Computed values

Formula & Method & Remark & log10 of the forward reaction rate per site in s⁻¹ at unit coverages and 200 °C & log10 of the forward reaction rate per site in s⁻¹ at unit coverages and 300 °C & log10 of the forward reaction rate per site in s⁻¹ at unit coverages and 400 °C & Common logarithm of the rate constant of the back reaction in s⁻¹ per site, at 300 °C and unit coverages \\
\hline
the reaction cyclo[CH(O)CH2CH2CHCHCH]* + O* → cyclo[CH(O)CH2CHCHCHCH]* + OH* on Mo(110) & harmonic transition-state theory on rev-vdW-DF2 & this method missed its lab check on barriers & -1.3 & 1.1 & 2.9 & 5.9 \\